Simulation summary

Pt6Pd2B (Fm-3m) was studied in vdW-DF2, where its density of electronic states g(E) within roughly 0.4 eV on either side of the Fermi level equals 1.254 states/eV per atom.
Within PBEsol, a neutral Ti-on-Al antisite in TiAlTa2C4 (P2/m) (32-atom cell) is found to have a density of electronic states g(E) within roughly 0.4 eV on either side of the Fermi level of 0.247 states/eV per atom.
Cu substituting for Co (site 2 of 4) in CoAl (cobalt aluminide) (P3m1) (with 25% copper) was studied in MS-PBEl, where its density of electronic states g(E) within roughly 0.4 eV on either side of the Fermi level equals 0.511 states/eV per atom, its spin polarization ratio near the Fermi energy equals -20.14 %, its net spin magnetisation per cell equals 3.438 Bohr magnetons and its maximum site-projected spin moment equals 1.452 Bohr magnetons.
Within PBEsol, Mn substituting for Mo (14-fold site) in Nb4Mo3Rh (Pmmm) (1 in 12) is found to have a density of electronic states g(E) within roughly 0.4 eV on either side of the Fermi level of 0.681 states/eV per atom.
LaIr4Ge6 (I-42m) was studied in r2SCAN, where its density of electronic states g(E) within roughly 0.4 eV on either side of the Fermi level equals 0.292 states/eV per atom.
Within PBEsol, F substituting for O (site 2 of 4) in WTi2IrO8 (Cmm2) (with 6.25% fluorine) is found to have a density of electronic states g(E) within roughly 0.4 eV on either side of the Fermi level of 0.295 states/eV per atom.
RuP (ruthenium monophosphide) (C2/m) was studied in vdW-DF2, where its density of electronic states g(E) within roughly 0.4 eV on either side of the Fermi level equals 0.597 states/eV per atom.
IrPtB4 (Pmm2) was studied in r²SCAN+rVV10, where its density of electronic states g(E) within roughly 0.4 eV on either side of the Fermi level equals 0.310 states/eV per atom.
Ti substituting for Ta in Ta4AlGe (P4/mcc) (substituted fraction x = 1/16) was studied in r²SCAN+SOC, where its density of electronic states g(E) within roughly 0.4 eV on either side of the Fermi level equals 0.549 states/eV per atom.
Cl substituting for N (site 4 of 4) in TaNb6C3N4 (Cm) (substituted fraction x = 1/12) was studied in rMS-RPBEl, where its density of electronic states g(E) within roughly 0.4 eV on either side of the Fermi level equals 0.426 states/eV per atom.
Within vdW-DF-C09, Zr5TaGe4 (P4/m) is found to have a density of electronic states g(E) within roughly 0.4 eV on either side of the Fermi level of 0.636 states/eV per atom.
Within PBEsol, Pd substituting for Ir (site 2 of 5) in Hf3VIr12 (P4/mmm) (substituted fraction x = 1/24) is found to have a density of electronic states g(E) within roughly 0.4 eV on either side of the Fermi level of 0.625 states/eV per atom.